Calculated properties

| compound | system | method | remark | thermochemical onset at 0 K [eV] |
|---|---|---|---|---|
| polar dissociation of an isolated RhF(OH) molecule to RhF⁺ and OH⁻ by electron impact | - | r2SCAN-D4//ωB97X-D3(BJ) | not checked against measurements | 10.96 |
| gas-phase dissociative ionization e⁻ + GaMe(NMe2) → GaMe + NMe2⁺ + 2 e⁻ | - | CCSD(T)//ωB97X-D3(BJ) | not checked against measurements; a ground state's spin is unsure; the ion is taken intact, though it has a lower isomer | 10.56 |
| gas-phase dissociative ionization e⁻ + Co(OMe)2 → Co(OMe)⁺ + OCH3 + 2 e⁻ | - | CCSD(T)//ωB97X-D3(BJ) | not checked against measurements | 11.74 |
| gas-phase EI fragmentation pathway Nb(SH)<sub>4</sub> + e⁻ → [Nb(SH)<sub>3</sub>]⁺ + SH + 2e⁻ | - | ωB97M-V//ωB97X-D3(BJ) | not checked against measurements | 10.85 |
| reaction CoCl(NH<sub>2</sub>)(g) + e⁻ → Co(NH<sub>2</sub>)⁺(g) + Cl⁻(g) + e⁻ | - | B2GP-PLYP-D3(BJ)//ωB97X-D3(BJ) | not checked against measurements; an electronic state is unsure | 8.30 |
| gas-phase ion-pair formation e⁻ + CH2=C=O → CHCO⁺ + H⁻ + e⁻ | parent molecule: ketene | ωB97M-V//ωB97X-D3(BJ) | not checked against measurements | 13.56 |
| the gas-phase dissociative electron attachment e⁻ + BO → B⁻ + O | - | B2GP-PLYP-D3(BJ)//ωB97X-D3(BJ) | not checked against measurements | 8.09 |
| the gas-phase dissociative ionization e⁻ + SeF4 → SeF3⁺ + F + 2 e⁻ | - | ωB97M-V//ωB97X-D3(BJ) | not checked against measurements | 12.63 |